DFT results

Crystal & Symmetry & Theory & Remark & Formation energy per atom [eV atom⁻¹] \\
\hline
CoPS & P21/c & mBEEF & doubtful: it includes the strain energy of another functional's geometry & -0.60 \\